Simulation summary

Within B3LYP-D4/C-PCM with no outer waters, [Co(C6H5O2)(H2O)4]+ in water (octahedral, quartet, ligand bound by 1 phenolic O and 1 phenolic OH, protonated at coordinated phenolic O; ligand, in any protonation state: catecholate) is found to have a bond length from Co to the ligand's phenolic O of 1.987 Å, a bond length from Co to the ligand's phenolic OH of 2.190 Å, a shortest bond length from Co to water of 2.128 Å and a longest bond length from Co to water of 2.158 Å.